Simulation summary

With PBE0-D3(BJ) on r2SCAN+rVV10 geometries, we obtain for the reaction Si-O + HCl → Si-Cl + H-O of one molecule with one Si-O bond in densified amorphous SiO2 (at the bond with the lowest transition state found) (remark: barely checked against measurements; the glass is a bond-switching model; probably about 0.2 eV too low, to judge by coupled cluster on molecules; a higher saddle may lie on the way) an energy barrier relative to the most stable pre-reaction complex at the bond of 0.62 eV.

Calculations on the reaction H2O(g) → OH* + H* (dissociative adsorption) at facing atoms of two dimer rows (bare Si and bare Si) on clean Si(001)-(2×1) surface (periodic cell with a 2.36 nm² cross section) with HSE06-D3(BJ)//r2SCAN+rVV10 (remark: r2SCAN+rVV10 missed its lab check on barriers; a state with two lone dangling bonds may have a lower, spin-polarized form) yield an activation energy from the adsorbed state of 0.96 eV, a saddle-point energy relative to the reactant asymptote of 0.06 eV and an E<sub>a</sub> (reverse) of 2.39 eV.

With HSE06-D3(BJ)//r2SCAN+rVV10 with a ωB97M-V cluster correction, we obtain for the reaction N-Ta(NH2)2(NMe2)2* + NH3 → N-Ta(NH2)3(NMe2)* + HNMe2 (co-reactant's ligand exchange; following N-H* + Ta(NMe2)5 → N-Ta(NMe2)4* + HNMe2 and then N-Ta(NMe2)4* + NH3 → N-Ta(NH2)(NMe2)3* + HNMe2 and then N-Ta(NH2)(NMe2)3* + NH3 → N-Ta(NH2)2(NMe2)2* + HNMe2; the grafted Ta is bonded to one NH of the surface) on β-Si3N4(0001) with 6.0 NH2 and 6.0 NH per nm² (1.50 nm² cell) (remark: r2SCAN+rVV10 missed its lab check on barriers) an activation energy from the adsorbed state of 0.93 eV, a saddle-point energy relative to the reactant asymptote of 0.51 eV and a backward activation energy from the adsorbed product complex of 0.40 eV.

Calculations on the etch step (*Ge)2(*GeBr)GeBr + HF(g) → (*Ge)2GeBrF + *GeHBr (HF breaking the Ge-Ge dimer bond) on Br-Ge(100) surface (2×1, 1 Br on each dimer atom) (periodic slab with a lateral area of 1.28 nm²) with RPBE//r2SCAN+rVV10 (remark: r2SCAN+rVV10 missed its lab check on barriers) yield an activation energy from the adsorbed state of 1.87 eV, a saddle-point energy relative to the separated-reactant asymptote of 2.15 eV, an E<sub>a</sub> (reverse) of 0.91 eV and an overall activation barrier ΔE‡ (largest uphill difference between any state and a subsequent one) of 2.15 eV.

Calculations on the reaction CH3* + H* → CH4(g) (recombinative desorption) at two neighbouring rebonded atoms at a step's foot (Si-CH3 and Ge-H) on otherwise H-passivated Si(001)-2×1 surface with rebonded SB steps (4.73 nm² slab cell) with HSE06-D3(BJ)//r2SCAN+rVV10 with a ωB97M-V cluster correction (remark: r2SCAN+rVV10 missed its lab check on barriers; a state with two lone dangling bonds may have a lower, spin-polarized form) yield a reaction barrier of 3.05 eV.

Calculations on the reaction AlMe3 → AlMe2* + Me* (dissociative adsorption) on bare anatase TiO<sub>2</sub>(101) (periodic cell with a 1.16 nm² cross section) with HSE06-D3(BJ)//r2SCAN+rVV10 (remark: r2SCAN+rVV10 missed its lab check on barriers) yield an activation energy from the adsorbed state of 0.28 eV, a saddle-point energy relative to the reactant asymptote of -1.49 eV and an E<sub>a</sub> (reverse) of 0.44 eV.